- GeSi3O8 (P312), P312 order with 38% unlike pairs: PBE0 (remark: doubtful: it includes the strain energy of another functional's geometry) energy relative to the P3 order -0.500 meV/atom